{"formula": "Sc₂GeSe", "sg": "P6₃/mmc, no. 194", "xc": "AM05", "N(E) within ~0.2 eV of EF [states/eV per atom]": 0.260}
{"formula": "In₂GaP₂Bi", "sg": "Cm, no. 8", "xc": "PBEsol", "N(E) within ~0.2 eV of EF [states/eV per atom]": 0.069, "arithmetic mean of the Voigt and Reuss shear moduli [GPa]": 25.40, "E_VRH [GPa]": 66.24, "Poisson's ratio (Hill)": 0.304, "longitudinal wave speed cL in a polycrystal [km/s]": 3.925, "isotropic aggregate VS [km/s]": 2.082}
{"formula": "In₂Al₂N₃As", "sg": "Cm, no. 8", "xc": "PBEsol", "N(E) within ~0.2 eV of EF [states/eV per atom]": 0.075}
{"formula": "RhCuGa₂", "sg": "I4̄m2, no. 119", "case": "lattice parameters set to CoCuGa₂ values", "xc": "SCAN+rVV10", "N(E) within ~0.2 eV of EF [states/eV per atom]": 0.212, "mean Fermi velocity ⟨vF⟩ [10⁵ m/s]": 8.703}
{"formula": "ZrMoSe₃Te", "sg": "P3m1, no. 156", "case": "shear strain of +4.5% between the [11̄00] and [0001] directions", "xc": "HSE06", "N(E) within ~0.2 eV of EF [states/eV per atom]": 0.233}
{"formula": "NbWMo₄", "sg": "Cmm2, no. 35", "xc": "TPSS", "N(E) within ~0.2 eV of EF [states/eV per atom]": 0.518}
{"formula": "Sc4RhPd3", "sg": "P4/mmm", "xc": "HSE03", "remark": "doubtful", "N(E) within ~0.2 eV of EF [states/eV per atom]": 0.462}
{"formula": "Ta₃RuCd₂", "sg": "P4/mmm, no. 123", "xc": "HSE06", "N(E) within ~0.2 eV of EF [states/eV per atom]": 0.533}
{"formula": "RhPd", "sg": "P-3m1", "xc": "vdW-DF3-opt1", "N(E) within ~0.2 eV of EF [states/eV per atom]": 1.926, "mean Fermi velocity ⟨vF⟩ [10⁵ m/s]": 2.640}
{"formula": "InBSb₂", "sg": "P4̄m2, no. 115", "case": "ε_[100] = +1%, uniaxial", "xc": "AM05", "N(E) within ~0.2 eV of EF [states/eV per atom]": 0.126}
{"formula": "delta-WC", "case": "ε_[0001] = +2.4%, uniaxial", "xc": "WC", "N(E) within ~0.2 eV of EF [states/eV per atom]": 0.137}
{"formula": "Ti4AuC2Sb", "sg": "P-6m2", "xc": "BLYP", "N(E) within ~0.2 eV of EF [states/eV per atom]": 0.671}